Computed values

1. InGaZnO4 (P2/m), vacancy of In next to a vacancy of O, Ga and Zn ordered in rows, charge 0, spin 1/2, on the In site with 6 O at a mean 2.19 Å and the O site with 3 In and 1 Zn at a mean 2.12 Å, about Cs symmetry, nucleus: Ga with 5 O at 1.87 to 2.16 Å, 3.71 Å from the atom with the most spin, mean of 2 alike: HSE06 (remark: the isotropic part lacks core polarization) A_iso(⁶⁹Ga) -2.93 MHz, dipolar hyperfine coupling T(⁶⁹Ga) (A∥ = A_iso + 2T) 0.37 MHz